First-principles data

Within SevenNet-l3i5 (machine-learned potential), Ni$_3$RhPt$_4$ in #139 is found to have a bulk modulus K of 234 GPa.
Within r2SCAN meta-GGA, Hf$_2$Cu$_2$AlSiAs$_2$ in #115 is found to have a bulk modulus K of 129 GPa.
Within DFT (PBEsol), CaSr3Pd in I4mm is found to have a bulk modulus K of 18 GPa.
Within PET-OMat-S (machine-learned potential), Y$_4$InTe$_2$S in #139 is found to have a bulk modulus K of 63 GPa.
Within PET-OMat-S (machine-learned potential), Co$_8$Ge in #139 is found to have a bulk modulus K of 165 GPa.
Within DFT (PBEsol), TiC in #194 is found to have a bulk modulus K of 243 GPa. When TiC (Fm-3m) is measured, the bulk modulus is 241 GPa (single crystal, 298 K).
Within r2SCAN meta-GGA, Ni3Cd in I4/mmm is found to have a bulk modulus K of 164 GPa.
Ca$_2$CdO$_3$ in #71 (keeping the Ca$_2$MgO$_3$ lattice) was studied in HSE06 hybrid DFT, where its bulk modulus K equals 178 GPa.
Within PET-OMat-S (machine-learned potential), Sc$_3$Mn$_2$Ag in #123 is found to have a bulk modulus K of 61 GPa.
C$_{10}$H$_{10}$I$_4$N$_2$Pt in #12 was studied in PET-MAD-S 1.6+D3(BJ) (machine-learned potential), where its bulk modulus K equals 18 GPa.
Within MACE-MPA-0 (machine-learned potential), Cd$_2$PtO$_4$ in #65 (keeping the Ca$_2$PtO$_4$ lattice) is found to have a bulk modulus K of 102 GPa.
LaPtGeSi in #63 was studied in PET-OMat-S (machine-learned potential), where its bulk modulus K equals 102 GPa.
Within r2SCAN meta-GGA, CsTlIn$_2$Cl$_4$ in #10 is found to have a bulk modulus K of 20 GPa.
Within PET-MAD-S 1.6+D3(BJ) (machine-learned potential), W$_2$SnS$_5$Te in #8 (remark: doubtful: it relaxed to a cell whose proportions differ from the given one's by over 8%) is found to have a bulk modulus K of 44 GPa.
Ti4IrCo in P4/mmm was studied in SevenNet-0 (machine-learned potential), where its bulk modulus K equals 184 GPa.
Within SevenNet-l3i5 (machine-learned potential), Cs$_3$SO$_4$Cl in #215 is found to have a bulk modulus K of 31 GPa.
SrLaAgSTe$_2$ in #63 was studied in PET-OMAD-S (machine-learned potential), where its bulk modulus K equals 42 GPa.
Within MACE-MPA-0 (machine-learned potential), CaNi$_2$AlAs in #119 is found to have a bulk modulus K of 78 GPa.
Within EAM (force field), Mg$_2$PdAl in #194 is found to have a bulk modulus K of 61 GPa.
Sc3PtCu2 in P4/mmm was studied in HSE06 hybrid DFT, where its bulk modulus K equals 103 GPa.
Zr$_3$Pd$_4$Si$_4$ in #71 was studied in MACE-MPA-0 (machine-learned potential), where its bulk modulus K equals 162 GPa.
Within PET-OMat-S (machine-learned potential), NaLiZnS$_2$ in #156 is found to have a bulk modulus K of 40 GPa.
LiYbTe$_2$ in #166 was studied in DFT (PBEsol), where its bulk modulus K equals 37 GPa.
WC in #129 was studied in DFT (PBEsol), where its bulk modulus K equals 386 GPa. In experiments on WC (WC type, P-6m2), the bulk modulus is 384 GPa.
Within DFT (PBEsol), Pd2NiIn in P4/mmm (on the lattice of Pd2AuIn) is found to have a bulk modulus K of 98 GPa.
CoAu$_3$ in #139 was studied in DFT (PBEsol) (remark: not the ground state), where its bulk modulus K equals 176 GPa.
Within DFT-LDA, Sc$_2$RuIr in #225 is found to have a bulk modulus K of 184 GPa.
Sc3AgZn2 in P-3m1 was studied in PET-OMat-S (machine-learned potential), where its bulk modulus K equals 74 GPa.
GaBP$_2$ in #160 was studied in PET-OMat-S (machine-learned potential), where its bulk modulus K equals 104 GPa.
Within rVV10, C$_{10}$H$_6$Ga$_2$F$_4$N$_4$ in #12 is found to have a bulk modulus K of 15 GPa.
RbMg3CdP3 in Pmm2 was studied in PET-OMat-S (machine-learned potential), where its bulk modulus K equals 29 GPa.
Within DFT (PBEsol), FeNi$_7$ in #187 is found to have a bulk modulus K of 226 GPa.